Computed values

We ran r2SCAN on orthorhombic TbReCo (Imma, No. 74) and found that its gain of a non-collinear order over the lowest collinear one is 0.0 meV per magnetic atom, its gain of a non-collinear order with the crystal held is 0.0 meV per magnetic atom, its gain of a non-coplanar order over the lowest flat or collinear one is 0.0 meV per magnetic atom, its gain of the lowest order found, collinear or not, over the try's own is 0.0 meV per magnetic atom and its lead of the lowest order, collinear or not, over parallel spins is 12 meV per magnetic atom. When orthorhombic Be₃Se₂S (Cmc2₁, No. 36) is calculated with HSE06, the volume is 16.1 Å³ per atom. We ran r2SCAN on orthorhombic HfTaB₂ (Amm2, No. 38) and found that its magnetic moment is 0.00 μB per atom. When trigonal PbBi₄Se (P3m1, No. 156) is calculated with r²SCAN+rVV10, the bulk modulus is 33 GPa. When hexagonal RaThHg₂Pb₂ (P-6m2, No. 187) is calculated with r2SCAN, the volume is 33.0 Å³ per atom. When the (103) tetragonal Li₂Ti₃Pt₂AuIn₃ surface (I-4m2, No. 119) is calculated with r2SCAN (remark: may be polar), the surface energy is 1.49 J/m². We ran r2SCAN on the (201) orthorhombic CaCuNiO₄ surface (Pnma, No. 62) and found that its work function is 6.07 eV. We ran HSE06 on orthorhombic Al₃BN₄ (Pmn2₁, No. 31) and found that its calculated least direct gap is 6.06 eV, its density is 3.37 g/cm³ and its energy above competing phases is 168 meV/atom. When M-type YTaO₄ is calculated with DD-r²SCANH with spin-orbit coupling, the excess of the least direct gap over the band gap by DD-r2SCANH is 0.16 eV. When MnAlF6 (P-1) is calculated with r²SCAN+U, the bulk modulus is 38 GPa. When monoclinic ZnPt₂O₅ (Cc, No. 9) is calculated with HSE06, the magnetic moment is 0.00 μB per atom. When orthorhombic Sn₇Ir₃O₂₀ (Cmmm, No. 65) is calculated with HSE06, the calculated band gap is 1.65 eV. We ran r²SCAN, from the Fermi surface on TaW3C4 (P-6m2) and found that its mean plasma frequency is 4.24 eV. When monoclinic Hf₃TiNbN₅ (Cm, No. 8) is calculated with PBEsol, the magnetic moment is 0.00 μB per atom. We ran r2SCAN on BaSrAg2O4 (P4/mmm) and found that its width of the clear window above the lowest plasmon is 0.00 eV, its width of the hyperbolic range of photon energy is 1.70 eV, its chroma C* is 30, its lightness L* is 57, its redness a* is 16 and its yellowness b* is 25. When monoclinic HfTiS₆ (Pm, No. 6) is calculated with HSE06+D3, the calculated least direct gap is 1.50 eV, the density is 4.71 g/cm³ and the energy above competing phases is 15 meV/atom.